Calculated properties

| formula | space group | system | lab value | method | remark | result |
|---|---|---|---|---|---|---|
| Sn<sub>3</sub>In | #225 | +1.6% uniaxial deformation along [111] | - | GGA-PBEsol | - | volume 26.3 Å³/atom |
| Mo<sub>3</sub>Te | #225 | - | - | PET-OMat-S (machine-learned potential) | - | volume 16.9 Å³/atom |
| Co<sub>2</sub>Ir | #12 | - | - | GGA-PBE | - | volume 12.3 Å³/atom |
| Ni<sub>2</sub>PtFe | #25 | -0.75% uniaxial deformation along [100] | - | GGA-PBEsol | - | lattice constant a 3.654 Å; lattice constant b 3.695 Å; lattice constant c 10.62 Å; density 12.79 g/cm³; mean distance to the nearest neighbour 2.511 Å; shortest distance from Fe to its first shell of neighbours 2.444 Å |
| Co2TiRuSi8 | No. 25 | - | - | r²SCAN | - | density of states within about 0.4 eV of the Fermi level 0.259 states/eV per atom |
| SnFeCu<sub>2</sub> | #38 | at 4 GPa | - | GGA-PBE | - | lattice constant a 4.360 Å; lattice constant b 5.366 Å; lattice constant c 9.505 Å; density 9.011 g/cm³; mean distance to the nearest neighbour 2.592 Å; shortest distance from Cu to its first shell of neighbours 2.506 Å |
| ordered In<sub>0.5</sub>GaAl<sub>0.5</sub>Se<sub>3</sub> | #8 | - | - | MACE-MPA-0+D3(BJ) (machine-learned potential) | doubtful: it relaxed to a cell whose proportions differ from the given one's by over 8% | shear modulus (Hill average) 20.84 GPa; Young's modulus (Hill average) 55.54 GPa; Poisson's ratio (Hill average) 0.332; longitudinal speed of sound in a polycrystal 3.942 km/s; transverse speed of sound in a polycrystal 1.976 km/s; elastic Debye temperature 230.4 K |
| FePd | #166 | - | FePd (CuAuI type, P4/mmm): ordered moment = 2.85 μB (for Fe) | GGA-PBEsol | - | density of states within about 0.2 eV of the Fermi level 0.918 states/eV per atom; mean Fermi velocity 3.686 10⁵ m/s; spin polarisation near the Fermi level -68.47 %; largest spin moment on one atom 2.886 μB |